3C-SiC(001)-2×1 with H on all other surface sites, reaction H(g) + NH2* → NH* + H2(g) (abstraction by a radical) at a surface Si atom, H* on an Si next to the site, 1.52 nm² cell / transition-state theory on r²SCAN+rVV10 (remark: this method missed its lab check on barriers) / log10 of the rate of crossing the barrier in s⁻¹ (from the gas at 1 Torr, per free site, 1100 °C) 4.2 / log10 of the rate of crossing the barrier in s⁻¹ (from the gas at 1 Torr, per free site, 1350 °C) 4.3 / log10 of the rate of crossing the barrier in s⁻¹ (from the gas at 1 Torr, per free site, 1600 °C) 4.4